r2SCAN+rVV10 predicts that the SiB3(110) (Imma)/PtS(110) (P42/mmc) interface has a work of separation of 2.56 J/m², a shortest distance across of 1.88 Å and an interface dipole of -1.02 eV.
DFT (r2SCAN) predicts that C49-TiSi2(131)/Si(111) interface with Se substituted for Si (1.3×10¹⁴/cm²) (remark: a nearly equal site gives another shift; an idealized interface; this method failed its lab check) has an electron barrier of 0.31 eV and a hole barrier of 0.47 eV.
DFT (r2SCAN) predicts that the ZnO(000-1)/TiZn3 interface has an interface energy of -0.69 J/m².
r2SCAN+rVV10 with HSE06 band edges predicts that Pmmn CuTe(001) on P4mm PbTiO3(100) (remark: this method failed a lab check: a barrier's change between two metals on one substrate) has an electron barrier of 1.82 eV and a hole barrier of 1.04 eV.